First-principles data

When SiH₂Cl/NbSi₂(101̄2) (Si termination, N(CH₃)₂ precoverage 3.9 nm⁻²) (supercell area of 1.53 nm²) is calculated with rev-vdW-DF2, the q_ads (Bader) is -0.68 e, the ΔΦ_ads is 0.18 eV and the highest harmonic vibrational frequency of the adsorbate is 1612 cm⁻¹. We ran rev-vdW-DF2 on Ru(EtCp)(dmpd) adsorbed on Ru(10-15) precovered with 1.2 dmpd per nm² (1.69 nm² cell, dmpd: 2,4-dimethylpentadienyl) and found that its q_ads (Bader) is -0.54 e, its ΔΦ_ads is -0.52 eV and its highest harmonic vibrational frequency of the adsorbate is 3129 cm⁻¹. We ran rev-vdW-DF2 on N₂H₄ on the Ir(211) surface at a hexafluoroacetylacetonate precoverage of 1.6 nm⁻² (1.82 nm² cell, hfac: hexafluoroacetylacetonate) and found that its q_ads (Bader) is 0.37 e, its ΔΦ_ads is -0.75 eV and its highest harmonic vibrational frequency of the adsorbate is 3379 cm⁻¹. We ran rev-vdW-DF2 on CH3CHOH adsorbed on Rh(111) precovered with 9.9 F per nm² (1.01 nm² cell) (remark: includes a transfer of charge that depends on the cell, and is probably overstated) and found that its q_ads (Bader) is 0.85 e, its ΔΦ_ads is -1.53 eV and its highest harmonic vibrational frequency of the adsorbate is 3079 cm⁻¹.